Simulation summary

PBEsol gives Fe2 Mg1 O3 (C2/m) a volume of 9.5 Å³ per atom.
r²SCAN+rVV10 predicts that MnGeCl4 (C2/m) has a formation energy of -1.28 eV per atom.